{"compound": "Bi2In8Au", "space_group": "#12", "system": "(001)-oriented surface, 14.5 Å film", "method": "PBEsol", "work function [eV]": 4.04}
{"compound": "CuMoZr2", "system": "slab model of the (110) surface, about 7 Å thick, with Zn for the outermost Cu", "method": "LDA", "work function [eV]": 4.03}
{"compound": "MnAgSe2", "space_group": "#160", "system": "(11-20)-oriented surface, 5.5 Å film", "method": "PBEsol", "remark": "not the ground state", "work function [eV]": 4.83}
{"compound": "WRu2Si", "system": "(110) film, about 8 Å thick (on the ordered crystal's own axes), with Fe for the outermost Ru", "method": "PBEsol", "work function [eV]": 4.65}
{"compound": "ZnNi5Sc4", "space_group": "#123", "system": "(110)-oriented surface, 4.4 Å film", "method": "PBEsol", "work function [eV]": 3.57}
{"compound": "Rh3Mn2Sb", "space_group": "#164", "system": "(10-10)-oriented surface, 11.3 Å film", "method": "HSE06", "work function [eV]": 4.19}
{"compound": "W3Nb5", "space_group": "#123", "system": "(110)-oriented surface, 6.8 Å film", "method": "HSE06", "work function [eV]": 4.73}
{"compound": "CuPt2", "system": "slab model of the (0001) surface, about 13 Å thick", "method": "r²SCAN", "work function [eV]": 5.71}
{"compound": "W6Mo", "space_group": "Fmmm", "system": "(010) surface, 8.9 Å film", "method": "HSE06", "work function [eV]": 4.91}
{"compound": "InAuY", "space_group": "#189", "system": "(10-10)-oriented surface, 13.2 Å film", "method": "r²SCAN", "work function [eV]": 3.51}
{"compound": "La2SbO2", "space_group": "#139", "system": "(101)-oriented surface, 11.5 Å film", "method": "vdW-DF-cx", "remark": "doubtful: the cells may differ in a second way, such as a distortion that only some of them made, so their differences needn't come from the stated change", "work function [eV]": 1.71}
{"compound": "Zn3Cu2Ni", "space_group": "#123", "system": "(110)-oriented surface, 3.7 Å film", "method": "MS1", "work function [eV]": 4.32}
{"compound": "InAu5", "space_group": "#10", "system": "(110)-oriented surface, 11.4 Å film", "method": "vdW-DF3-opt1", "remark": "doubtful: the cells may differ in a second way, such as a distortion that only some of them made, so their differences needn't come from the stated change", "work function [eV]": 4.93}
{"compound": "GaNiV", "space_group": "#107", "system": "(110)-oriented surface, 7.5 Å film", "method": "LDA", "work function [eV]": 4.47}
{"compound": "CaZn2Al2", "system": "(100) film, about 8 Å thick, with Ga for the outermost Al", "method": "r²SCAN", "remark": "doubtful", "work function [eV]": 3.88}
{"compound": "Al3CoNb2", "system": "slab model of the (10-10) surface, about 13 Å thick (on the ordered crystal's own axes), with Ru for the outermost Al", "method": "optB88-vdW", "work function [eV]": 4.59}